First-principles data

Ba$_2$Zn$_3$Ga$_2$ in C2/m was studied in r²SCAN, where its magnetisation equals 0.026 T and its spin polarisation at Fermi level equals 7 %.
Within r²SCAN, AcNpO$_4$ in C2/c is found to have a magnetisation of 0.25 T.
TiFeP in P21/m was studied in r²SCAN, where its magnetisation equals 0.15 T and its spin polarisation at Fermi level equals -25 %.
Within r²SCAN, Ca12Ni6In in Im-3 is found to have a magnetisation of 0.056 T and a spin polarisation at Fermi level of -26 %.